Simulation summary

Compound  Symmetry  Functional  Result
La3Ru2In3  C2/m  r2SCAN  mean atoms-in-molecules (AIM) basin volume for La 24.3 Å^3; mean atoms-in-molecules (AIM) basin volume for Ru 22.9 Å^3; mean atoms-in-molecules (AIM) basin volume for In 29.3 Å^3
Ni3 Zn1 Zr2  P6$_3$/mmc, no. 194  r2SCAN  resistivity × MFP, worst axis 13.5 ×10⁻¹⁶ Ω m²
Cu1 O8 Se2 Sr1  P-1, no. 2  r2SCAN  electron effective mass in a direction tilted 10 degrees from the a axis 17 mₑ
Ge1 Ir2 Si1  P2$_1$/c, no. 14  r2SCAN  density of states at the Fermi level 0.40 per eV per atom